formula  space group  case  method  result
orthorhombic Rh5Ni  No. 65  in the Rh5Pt lattice  AM05  D(E) averaged from about 0.2 eV below to about 0.2 eV above E_F 1.810 states/eV per atom; electron spin polarization in an energy window around E_F 6.32 %; largest on-site spin moment 0.442 μ_B
Si2HCl5  P21/c  at 1.5 GPa  rVV10  hole eff. mass (directional harmonic avg.) 2.243 m0